Computed values

Crystal & Case & Theory & Remark & Segregation energy from a substitutional site in bulk CoSi (negative if bound) [eV] \\
\hline
As_Si at the coincidence interface of B20 CoSi(001) with O-terminated α-quartz SiO2(0001) & substituting for Si 1.3 Å from the interface plane, one solute atom per 1.54 nm², matched at 8:7 surface cells, rotated by 0°, SiO2 strained by 2.9% and 1.8% & DFT (r2SCAN) & not checked against measurements; an idealized interface, with no sites tried inside the SiO2; the partner has distorted; the host has moments that may be an artifact; the interface was relaxed in a higher electronic state & -1.11 \\